DFT results

Crystal & Symmetry & System & Method & Remark & Result \\
\hline
hexagonal LuCo4Ni & P-6m2 & - & DFT (PBE) & - & density of states N(E) averaged over approximately EF ± 0.2 eV 1.400 states/eV per atom; spin polarization P close to the Fermi level -76.13 %; largest atomic spin magnetic moment 1.524 μ_B \\
trigonal Sn2Si5Ge & P3m1 & +1% uniaxial strain along [11-20] & DFT (r2SCAN) & - & density of states N(E) averaged over approximately EF ± 0.2 eV 0.039 states/eV per atom; energy relative to the unstrained structure 0.889 meV atom⁻¹; uniaxial tensile stress (negative in compression) 1.223 GPa \\
WZrTiS6 & - & two-dimensional structure & DFT-LDA & - & density of states N(E) averaged over approximately EF ± 0.2 eV 0.591 states/eV per atom \\
rhombohedral Au4InSn & R3 & - & DFT-LDA & - & density of states N(E) averaged over approximately EF ± 0.2 eV 0.289 states/eV per atom \\
hexagonal Hf3P2S3 & P-62m & on the lattice of Hf3As2S3 & DFT (PBE) & - & density of states N(E) averaged over approximately EF ± 0.2 eV 0.149 states/eV per atom \\
Sr2Hg4CdAl & R-3m & - & WC & - & density of states N(E) averaged over approximately EF ± 0.2 eV 0.440 states/eV per atom \\
cubic KNaVF6 & F-43m & - & DFT (PBEsol) & - & density of states N(E) averaged over approximately EF ± 0.2 eV 0.818 states/eV per atom; spin polarization P close to the Fermi level 100 %; largest atomic spin magnetic moment 0.945 μ_B \\
B2 RuTi & - & - & revPBE & - & density of states N(E) averaged over approximately EF ± 0.2 eV 0.272 states/eV per atom; average electron speed at the Fermi level 6.196 10⁵ m/s \\
hexagonal NbWTe4 & P-6m2 & - & DFT (PBEsol) & - & density of states N(E) averaged over approximately EF ± 0.2 eV 0.581 states/eV per atom \\
CdCoO2 & R3m & - & DFT (r2SCAN) & not the ground state; doubtful & density of states N(E) averaged over approximately EF ± 0.2 eV 0.134 states/eV per atom; spin polarization P close to the Fermi level -83.84 % \\
hexagonal ZrMoTe4 & P-6m2 & - & DFT-LDA & - & density of states N(E) averaged over approximately EF ± 0.2 eV 0.346 states/eV per atom \\
hexagonal BaCuP & P6_3/mmc & +0.5% uniaxial strain along [0001] & DFT (PBE) & - & density of states N(E) averaged over approximately EF ± 0.2 eV 0.213 states/eV per atom \\